Simulation summary

amorphous Si-B-Al-O-N (cation ratio Si:B:Al = 64:29:7, N/(N+O) = 0.64); r²SCAN+rVV10 (remark: a learned potential made the glass); harmonic heat capacity (100 K) 0.197 J/(g K); harmonic heat capacity (150 K) 0.353 J/(g K); harmonic heat capacity (200 K) 0.497 J/(g K); harmonic heat capacity (250 K) 0.626 J/(g K); harmonic heat capacity (300 K) 0.736 J/(g K); harmonic heat capacity (400 K) 0.908 J/(g K)
amorphous Ga–Sb–Te–Se (11 at.% Ga, 55 at.% Sb, 16 at.% Te and 18 at.% Se); r²SCAN+rVV10 (remark: a learned potential made the glass); harmonic heat capacity (100 K) 0.180 J/(g K); harmonic heat capacity (150 K) 0.204 J/(g K); harmonic heat capacity (200 K) 0.214 J/(g K); harmonic heat capacity (250 K) 0.219 J/(g K); harmonic heat capacity (300 K) 0.221 J/(g K); harmonic heat capacity (400 K) 0.224 J/(g K)
amorphous Co–Ni–Nb (63 at.% Co, 23 at.% Ni and 14 at.% Nb); r2SCAN (remark: a learned potential made the glass); harmonic heat capacity (500 K) 0.381 J/(g K); harmonic heat capacity (600 K) 0.384 J/(g K)
amorphous Ta59Nb22Zr10Ga9 oxide; r²SCAN+rVV10 (remark: a learned potential made the glass); harmonic heat capacity (500 K) 0.408 J/(g K); harmonic heat capacity (600 K) 0.424 J/(g K)
amorphous TaHfSiOx (Ta:Hf:Si = 80:13:7); r²SCAN+rVV10 (remark: a learned potential made the glass); harmonic heat capacity (100 K) 0.128 J/(g K); harmonic heat capacity (150 K) 0.188 J/(g K); harmonic heat capacity (200 K) 0.234 J/(g K); harmonic heat capacity (250 K) 0.269 J/(g K); harmonic heat capacity (300 K) 0.296 J/(g K); harmonic heat capacity (400 K) 0.333 J/(g K)
amorphous SiYAlOx (Si:Y:Al = 65:24:11); r²SCAN+rVV10 (remark: a learned potential made the glass); harmonic heat capacity (100 K) 0.239 J/(g K); harmonic heat capacity (150 K) 0.368 J/(g K); harmonic heat capacity (200 K) 0.473 J/(g K); harmonic heat capacity (250 K) 0.559 J/(g K); harmonic heat capacity (300 K) 0.629 J/(g K); harmonic heat capacity (400 K) 0.732 J/(g K)
amorphous Mo59Nb25Ti16; r2SCAN (remark: a learned potential made the glass; some cells are partly ordered); harmonic heat capacity (100 K) 0.182 J/(g K); harmonic heat capacity (150 K) 0.229 J/(g K); harmonic heat capacity (200 K) 0.251 J/(g K); harmonic heat capacity (250 K) 0.263 J/(g K); harmonic heat capacity (300 K) 0.269 J/(g K); harmonic heat capacity (400 K) 0.276 J/(g K)
amorphous Hf-Si-O-N (cation ratio Hf:Si = 92:8, N/(N+O) = 0.16); r²SCAN+rVV10 (remark: a learned potential made the glass); harmonic heat capacity (500 K) 0.321 J/(g K); harmonic heat capacity (600 K) 0.333 J/(g K)
amorphous Si-Ba-La-O-N (cation ratio Si:Ba:La = 70:20:10, N/(N+O) = 0.16); r²SCAN+rVV10 (remark: a learned potential made the glass); harmonic heat capacity (100 K) 0.206 J/(g K); harmonic heat capacity (150 K) 0.300 J/(g K); harmonic heat capacity (200 K) 0.376 J/(g K); harmonic heat capacity (250 K) 0.439 J/(g K); harmonic heat capacity (300 K) 0.491 J/(g K); harmonic heat capacity (400 K) 0.568 J/(g K)
amorphous Zn80W20 oxide; r²SCAN+rVV10 (remark: a learned potential made the glass); harmonic heat capacity (100 K) 0.206 J/(g K); harmonic heat capacity (150 K) 0.285 J/(g K); harmonic heat capacity (200 K) 0.343 J/(g K); harmonic heat capacity (250 K) 0.386 J/(g K); harmonic heat capacity (300 K) 0.418 J/(g K); harmonic heat capacity (400 K) 0.459 J/(g K)
amorphous SiLaZrPOx (Si:La:Zr:P = 70:13:10:7); r²SCAN+rVV10 (remark: a learned potential made the glass); harmonic heat capacity (500 K) 0.741 J/(g K); harmonic heat capacity (600 K) 0.784 J/(g K)
amorphous Ta50Ti40Bi10 oxide; r²SCAN+rVV10 (remark: a learned potential made the glass); harmonic heat capacity (100 K) 0.149 J/(g K); harmonic heat capacity (150 K) 0.222 J/(g K); harmonic heat capacity (200 K) 0.280 J/(g K); harmonic heat capacity (250 K) 0.324 J/(g K); harmonic heat capacity (300 K) 0.356 J/(g K); harmonic heat capacity (400 K) 0.399 J/(g K)